First-principles data

Within r2SCAN+U, YCrW2O8 (P2/c) is found to have a square root of the per-axis mean-square displacement (MSD) of Y at 298 K of 0.071 Å, a square root of the per-axis mean-square displacement (MSD) of Cr at 298 K of 0.065 Å, a square root of the per-axis mean-square displacement (MSD) of W at 298 K of 0.056 Å and a square root of the per-axis mean-square displacement (MSD) of O at 298 K of 0.078 Å.

Within r2SCAN meta-GGA, Ta5As4 (I4/m) is found to have a square root of the per-axis mean-square displacement (MSD) of Ta at 298 K of 0.057 Å and a square root of the per-axis mean-square displacement (MSD) of As at 298 K of 0.066 Å.

Within r2SCAN meta-GGA, triclinic Sr2P2TeO9 (P-1) is found to have a square root of the per-axis mean-square displacement (MSD) of Sr at 298 K of 0.101 Å, a square root of the per-axis mean-square displacement (MSD) of P at 298 K of 0.083 Å, a square root of the per-axis mean-square displacement (MSD) of Te at 298 K of 0.080 Å and a square root of the per-axis mean-square displacement (MSD) of O at 298 K of 0.109 Å.

Within r2SCAN meta-GGA, orthorhombic copper niobate is found to have a square root of the per-axis mean-square displacement (MSD) of Cu at 298 K of 0.076 Å, a square root of the per-axis mean-square displacement (MSD) of Nb at 298 K of 0.062 Å and a square root of the per-axis mean-square displacement (MSD) of O at 298 K of 0.080 Å.

Within r2SCAN+U, rhombohedral NiPt(BO3)2 (R-3) is found to have a square root of the per-axis mean-square displacement (MSD) of Ni at 298 K of 0.061 Å, a square root of the per-axis mean-square displacement (MSD) of Pt at 298 K of 0.046 Å, a square root of the per-axis mean-square displacement (MSD) of B at 298 K of 0.063 Å and a square root of the per-axis mean-square displacement (MSD) of O at 298 K of 0.068 Å.

Within r2SCAN meta-GGA, SrTiGeO5 (P21/c) is found to have a square root of the per-axis mean-square displacement (MSD) of Sr at 298 K of 0.093 Å, a square root of the per-axis mean-square displacement (MSD) of Ti at 298 K of 0.070 Å, a square root of the per-axis mean-square displacement (MSD) of Ge at 298 K of 0.064 Å and a square root of the per-axis mean-square displacement (MSD) of O at 298 K of 0.086 Å.

triclinic Sm3(BO3)S3 (P-1) was studied in r2SCAN meta-GGA, where its square root of the per-axis mean-square displacement (MSD) of Sm at 298 K equals 0.076 Å, its square root of the per-axis mean-square displacement (MSD) of B at 298 K equals 0.079 Å, its square root of the per-axis mean-square displacement (MSD) of O at 298 K equals 0.094 Å and its square root of the per-axis mean-square displacement (MSD) of S at 298 K equals 0.082 Å.

tetragonal ordered In0.5Al0.5Sb (P-4m2) was studied in r2SCAN+rVV10, where its square root of the per-axis mean-square displacement (MSD) of In at 298 K equals 0.118 Å, its square root of the per-axis mean-square displacement (MSD) of Al at 298 K equals 0.113 Å and its square root of the per-axis mean-square displacement (MSD) of Sb at 298 K equals 0.107 Å.

CaPd(CO3)2 (R-3) was studied in r2SCAN meta-GGA, where its square root of the per-axis mean-square displacement (MSD) of Ca at 298 K equals 0.089 Å, its square root of the per-axis mean-square displacement (MSD) of Pd at 298 K equals 0.079 Å, its square root of the per-axis mean-square displacement (MSD) of C at 298 K equals 0.086 Å and its square root of the per-axis mean-square displacement (MSD) of O at 298 K equals 0.105 Å.

Within r2SCAN meta-GGA, orthorhombic cesium aluminum hydride (CsAlH4) (Pnma) is found to have a square root of the per-axis mean-square displacement (MSD) of Cs at 298 K of 0.204 Å, a square root of the per-axis mean-square displacement (MSD) of Al at 298 K of 0.208 Å and a square root of the per-axis mean-square displacement (MSD) of H at 298 K of 0.306 Å.

monoclinic CuCrHfS4 (copper chromium hafnium sulfide) (Cm) was studied in r2SCAN meta-GGA, where its square root of the per-axis mean-square displacement (MSD) of Cu at 298 K equals 0.121 Å, its square root of the per-axis mean-square displacement (MSD) of Cr at 298 K equals 0.079 Å, its square root of the per-axis mean-square displacement (MSD) of Hf at 298 K equals 0.090 Å and its square root of the per-axis mean-square displacement (MSD) of S at 298 K equals 0.085 Å.

Within r2SCAN+rVV10, orthorhombic Ga4BiAs3 (gallium bismuth arsenide) (Amm2) is found to have a square root of the per-axis mean-square displacement (MSD) of Ga at 298 K of 0.103 Å, a square root of the per-axis mean-square displacement (MSD) of Bi at 298 K of 0.103 Å and a square root of the per-axis mean-square displacement (MSD) of As at 298 K of 0.092 Å.